Calculated properties

crystal  method  remark  result
the gas-phase reaction HfH4 + H2O → HfH3(OH) + H2  r²SCAN-D4//PBE0-D3(BJ)  not checked against measurements; the reactants first form a complex; the barrier from the reactants' complex may be much higher  ΔH‡ (298 K), one step, relative to separated reactants -70.8 kJ/mol
the gas-phase reaction HfCl3(OiPr) → HfCl3(OH) + propene  ωB97M(2)//PBE0-D3(BJ)  not checked against measurements  Δ‡H at 298 K (one step) 232.4 kJ/mol
gas-phase reaction TaCl4(NHiPr) → TaHCl4 + HN=CMe2  r²SCAN-D4//PBE0-D3(BJ)  not checked against measurements; the saddle lies below the separated products  Δ‡H at 298 K (one step) 148.2 kJ/mol
gas-phase reaction CoCp2 + H2O → CoCp(OH) + CpH  ωB97M(2)//PBE0-D3(BJ)  not checked against measurements; the saddle lies below the separated products; far from the other functionals; a ground state's spin is unsure; the products need a change of spin; the barrier from the reactants' complex may be much higher  ΔH‡ (298 K), one step, relative to separated reactants 164.8 kJ/mol
the gas-phase oxidative addition PtCl2(CO) + CH4 → PtH(CH3)Cl2(CO)  CCSD(T)//ωB97X-D3(BJ)  the same calculation in ωB97M-V missed its lab check on activation energies; its basis overbinds saddles with such heavy atoms, so the barrier is probably too low  H(TS) − H(separated reactants) at 298 K on the singlet (S = 0) surface 36.9 kJ/mol
gas-phase formation of WClF5 and HF from WF6 and HCl by protonolysis  PBE0-D3(BJ)//ωB97X-D3(BJ)  the same calculation in ωB97M-V missed its lab check on activation energies; part of the path wasn't followed, so the barrier may be higher  H(TS) − H(separated reactants) at 298 K on the singlet (S = 0) surface 98.3 kJ/mol
gas-phase reaction Ga(NMe2)3 + NH3 → Ga(NH2)(NMe2)2 + HNMe2  CCSD(T)//PBE0-D3(BJ)  not checked against measurements; the barrier from the reactants' complex may be much higher  ΔH‡ (298 K), one step, relative to separated reactants 1.2 kJ/mol
gas-phase reaction Ti(N(CH3)2)4 → TiH(N(CH3)2)3 + CH3NCH2  r²SCAN+rVV10//PBE0-D3(BJ)  the same calculation in ωB97M-V missed its lab check on main-group barriers; the saddle lies below the separated products  one-step enthalpy of activation, 298 K 195.3 kJ/mol